With HSE06 (relaxed in HSE06), we obtain for interstitial H in amorphous In-Si-O with an In/Si atomic ratio of 5/1 (remark: a learned potential made the glass; not checked against measurements) a site-to-site standard deviation of the minimum single-hop proton migration barrier to another O, q = +1 of 0.29 eV.
With rev-vdW-DF2, we obtain for the loss of one H atom from adsorbed CH3OH to the Ir(111) surface, leaving CH2OH* and H*, at a PF3 precoverage of 2.9 per nm² (lateral cell area: 1.03 nm²) a transition-state C–H bond length for the bond being broken of 1.53 Å, a magnitude of the imaginary vibrational wavenumber at the saddle point, slab kept rigid of 802 cm^-1, a q_ads(TS), net Bader charge of 0.15 e and a zero-point energy correction to the forward activation energy of -0.16 eV.
Calculations on a vanadium-for-Si substitution neighboring an interstitial F atom in 4H-SiC (ground-state configuration in each charge state) with DD-r²SCAN (remark: not checked against measurements) yield a minimum principal component of the elastic dipole tensor, charge state -1, Fermi level at the valence band maximum (positive for expansion) of 15.3 eV, an elastic dipole P_mid (intermediate eigenvalue, positive for outward expansion of the crystal), charge -1, EF = VBM of 18.7 eV and an elastic dipole tensor, max. principal value (q = -1, EF at VBM, > 0 for expansion) of 20.6 eV.
With hybrid DFT (HSE06), we obtain for Ce on Bi's site in rhombohedral Bi2Se3 in R-3m a r_min(Ce–Se), charge state q = 0 of 2.96 Å and a Ce off-site displacement, q = 0 of 0.04 Å.
Calculations on Ru(tmm)(CO)3 adsorbed on Ru(10-15) precovered with 8.9 NH per nm² (1.69 nm² cell, tmm: trimethylenemethane) with rev-vdW-DF2 (remark: this method missed its lab check on clean surfaces) yield an adsorption energy ΔE_ads (exothermic negative) of -1.97 eV.
Calculations on the reaction HCOOH* → HCOO* + H* on Mo(110) precovered with 2.9 (CH3)3CN per nm² (1.75 nm² cell) with RPBE//rev-vdW-DF2 (remark: not checked against measurements) yield a ΔE of reaction with adsorbates at infinite separation of -1.31 eV.
With hybrid DFT (HSE06), we obtain for Sc on Hf's site next to a vacancy of O in HfZrO4 in Pc (polar orthorhombic phase, Hf and Zr in alternate (001) planes, charge 0, spin 1/2, on the O site with 2 Hf and 1 Zr at a mean 2.11 Å, about C1 symmetry, nucleus: O with 2 Hf at 2.02 to 2.20 Å and 1 Zr at 2.15 Å, 4.06 Å from the atom with the most spin) a smallest-magnitude principal value of the ¹⁷O hyperfine tensor of -5.79 MHz, a ¹⁷O A-tensor eigenvalue of intermediate magnitude of -5.99 MHz, a ¹⁷O A-tensor eigenvalue of largest magnitude of -12.0 MHz and a core spin-polarisation contribution to A_iso(¹⁷O) of 1.30 MHz.
With harmonic transition-state theory on rev-vdW-DF2, we obtain for the reaction Si3H8* → SiH3SiH2* + SiH3* on Si-terminated NbSi2(10-12) whose surface already holds 7.8 CH3O per nm² (lateral cell area: 1.53 nm²) (remark: this method missed its lab check on clean surfaces' barriers; the surface itself rearranges; an adsorbed state may be short-lived; it may split as it lands; only an estimate, as no saddle converged) a log10(kf/s⁻¹) at 200 °C of -13.7, a log10(kf/s⁻¹) at 300 °C of -8.9 and a log10(kf/s⁻¹) at 400 °C of -5.6.
With HSE06 on r²SCAN geometries, we obtain for an O atom (bonded to 3 In; 3.52 Å from the defect) at an O vacancy with one H 3.1 Å away (charge -1; as H on metal; the missing O was bonded to 4 In; the metals nearest to the vacant site are In at 1.7 Å, In at 1.9 Å, In at 2.2 Å, In at 3.1 Å and In at 3.7 Å) in amorphous InGaZnO_x (In/Ga/Zn molar ratio 10/1/1) (remark: such values missed their lab check; a learned potential made the glass; it may ionize in a larger cell; metals trap two of the electrons, and in HSE06 such forms are almost never as stable as charge +1) a ¹⁷O quadrupole coupling C_Q (eQV_zz/h) of 4.83 MHz.
Calculations on the bimolecular gas-phase insertion step SiF2 + SiCl(CH3)3 → CH3SiCl(CH3)SiF2CH3 with transition-state theory with Eckart tunneling on PW6B95-D3(BJ)//ωB97X-D3(BJ) (remark: the same calculation in ωB97M-V missed its lab check on rates; may be far slower at low pressure) yield a log10 rate constant (cm3 molecule-1 s-1, 100 °C, high-P limit) of -34.2, a log10 rate constant (cm3 molecule-1 s-1, 200 °C, high-P limit) of -30.1, a log10 rate constant (cm3 molecule-1 s-1, 300 °C, high-P limit) of -27.4 and a log10 rate constant (cm3 molecule-1 s-1, 400 °C, high-P limit) of -25.5.
Calculations on the band of the bend of OH bonded to Si (one mode per cell) at the reacting site before the step Hf-O-H* + GaMe3 → Hf-O-GaMe2* + CH4 (earlier: HfCl4 binds at O-H and loses Cl as HCl, then H2O replaces the grafted group's Cl with OH, releasing HCl (three times)) on α-cristobalite SiO2(101) with 4.9 single silanols per nm² (1.6 nm² cell) with rev-vdW-DF2 (remark: not checked against measurements) yield an absolute IR intensity A per cell (E-field perpendicular to the surface) of 25 km/mol.
With HSE06 on r²SCAN geometries, we obtain for substitutional As on the Ga site at the Ga-core 90° Shockley partial in GaP in #216 (Burgers vector 1/6⟨112⟩, line along ⟨110⟩, glide plane (111), core structure: glide set, with the double-period reconstruction, one defect per 15.4 Å of line) (remark: the same calculation in r2SCAN missed its lab check in Si; includes the potential of a charged line, which depends on the cell) a defect–dislocation binding energy at midgap EF, q = +2 at the core and q = +1 in the bulk, positive for attraction of 1.91 eV, a segregation energy to the dislocation for charge state +2, sign chosen so that positive means attraction of 2.23 eV and a segregation energy to the dislocation for charge state +1, sign chosen so that positive means attraction of 1.81 eV.